Calculations on LiIrSi$_{2}$O$_{6}$ [R3, #146] with r²SCAN yield a calculated smallest direct gap of 3.348 eV.